HfPr3As2F7 [P6_3/mmc, No. 194] by r²SCAN → mass density 7.05 g/cm³, signed distance to the hull of all other phases (positive above) 28 meV per atom